According to PBE, trigonal ordered MgSe₀.₂₅Te₀.₇₅ (space group #156) has a lattice constant a of 4.521 Å, a lattice constant c of 14.68 Å, a density of 3.572 g/cm³, a mean distance to the nearest neighbour of 2.728 Å and a shortest distance between two atoms of 2.591 Å.
At the LDA level, NiRu3Al4 (space group Im-3m) (remark: doubtful) shows a density of states within about 0.4 eV of the Fermi level of 0.533 states/eV per atom.
According to HSE06@PBE, trigonal GaAl₂P₃(112̄0) (space group #156) (7.7 Å thick film) has a calculated smallest direct gap of 2.268 eV.
According to r2SCAN, tetragonal LiTiO₂(100) (space group #141) (8.1 Å thick film) has a density of states within about 0.2 eV of the Fermi level of 0.247 states/eV per atom.
According to BLYP, VCoSi (space group Pnma) has a calculated band gap of 0.00 eV.
According to PBEsol, KNa3H4 (space group Pm-3m) has a density of 1.440 g/cm³, a mean distance to the nearest neighbour of 2.528 Å, a lattice constant a of 5.057 Å, a mean distance from Na to its 6 nearest neighbours of 2.528 Å and a mean distance from K to its 6 nearest neighbours of 2.528 Å.
According to PBEsol, monoclinic Ta₂MoCN₂ (space group #6) has a volume of 11.1 Å³ per atom.
At the r2SCAN level, hexagonal MgTiB₄ (space group #191) shows a density of states within about 0.4 eV of the Fermi level of 0.155 states/eV per atom.